Calculated properties

cubic ordered In0.25Al0.75As [P-43m], Na dopant on an Al site, an ordered alloy; DFT-HSE06; r_min(Na–As), charge state q = 0: 2.72 Å; Δr(Na) from the lattice site, q = 0: 0.27 Å; r_min(Na–As), charge state q = -1: 2.68 Å; Δr(Na) from the lattice site, q = -1: 0.28 Å; r_min(Na–As), charge state q = -2: 2.66 Å; Δr(Na) from the lattice site, q = -2: 0.03 Å